DFT results

Q: What does rev-vdW-DF2 give for SiCl adsorbed on the Rh(111) surface?
A: The shortest bond from adsorbate Si to surface Rh is 2.29 Å and the Si-Cl bond length within the adsorbate is 2.05 Å.